Calculated properties

Calculations on substitutional Si on the Ga site (Si_Ga) (5-fold site) in Ga4PdSc [P21/m] (1/16 substitution) with HSE06 yield a substitution energy of 0.45 eV.

Calculations on the (11-20) surface of Mg4IrPdIn2 [P-6m2] (11.5 Å film) with r2SCAN yield a surface energy of 1.07 J/m2.

Calculations on the neutral Ge self-interstitial (Ge_i) in Ca2Ge4Ir3Pd [P-4m2] (supercell of 30 atoms) with r2SCAN yield a largest shift of a host atom of 0.552 Å.

With r2SCAN, we obtain for substitutional Au on the Ni site (Au_Ni) (site 2 of 2) in InNi6Sn [P-6m2] (1/18 substitution) a substitution energy of 0.35 eV.